[DFT (r2SCAN)] MgAlSi (Pnma): shear modulus of elasticity = 35 GPa, E = 91 GPa
[r²SCAN+rVV10] YbBi2 (Cmcm): shear modulus of elasticity = 21 GPa, E = 55 GPa
[DFT (r2SCAN)] Ti2V2C3 (R-3m): shear modulus of elasticity = 152 GPa, E = 377 GPa
[r²SCAN+rVV10] BiInSe₂ (No. 12): shear modulus of elasticity = 12 GPa, E = 33 GPa
[DFT (r2SCAN)] Pt3In4 (R-3m): shear modulus of elasticity = 21 GPa, E = 59 GPa
[DFT (r2SCAN)] HfTaSe₄ (No. 12): shear modulus of elasticity = 21 GPa, E = 50 GPa
[DFT (r2SCAN)] Mg2V4O9 (C2/c): shear modulus of elasticity = 96 GPa, E = 249 GPa
[DFT (r2SCAN)] Ti₇Nb₈PdC₁₆ (No. 2): shear modulus of elasticity = 182 GPa, E = 449 GPa
[DFT (r2SCAN)] TbIrIn (No. 189): shear modulus of elasticity = 39 GPa, E = 106 GPa
[DFT (r2SCAN)] Mg2Rh3Si (P63/mmc): shear modulus of elasticity = 65 GPa, E = 172 GPa
[DFT (r2SCAN)] PrCoSbH (No. 129): shear modulus of elasticity = 53 GPa, E = 131 GPa
[DFT (r2SCAN)] YSb₃Se₆ (No. 11): shear modulus of elasticity = 13 GPa, E = 33 GPa
[DFT (r2SCAN)] Dy₄Ni₃Ir (No. 25): shear modulus of elasticity = 25 GPa, E = 70 GPa
[DFT (r2SCAN)] Hf₃CP (No. 63): shear modulus of elasticity = 114 GPa, E = 282 GPa
[DFT (r2SCAN)] L21 Ru₂VGa: shear modulus of elasticity = 131 GPa, E = 337 GPa
[DFT (r2SCAN)] Sc₄TiN₅ (No. 87): shear modulus of elasticity = 179 GPa, E = 426 GPa
[DFT (r2SCAN)] Zr₈C₃N₂ (No. 12): shear modulus of elasticity = 97 GPa, E = 243 GPa
[DFT (PBEsol)] zeta′-Au₅Sn: shear modulus of elasticity = 23 GPa, E = 66 GPa; vs lab value: Young's modulus = 62 GPa (resonance)
[DFT (r2SCAN)] FeIr₇ (No. 123): shear modulus of elasticity = 203 GPa, E = 508 GPa
[r²SCAN+rVV10] CuSbS₃ (No. 14): shear modulus of elasticity = 12 GPa, E = 33 GPa
[DFT (r2SCAN)] ordered CuBSe₀.₅S₁.₅ (No. 5): shear modulus of elasticity = 64 GPa, E = 163 GPa
[r²SCAN+rVV10] PdInSb (No. 216): shear modulus of elasticity = 24 GPa, E = 67 GPa
[DFT (r2SCAN)] HfTiN (No. 129): shear modulus of elasticity = 110 GPa, E = 278 GPa
[DFT (PBEsol)] ZrCuSiAs (No. 129): shear modulus of elasticity = 85 GPa, E = 213 GPa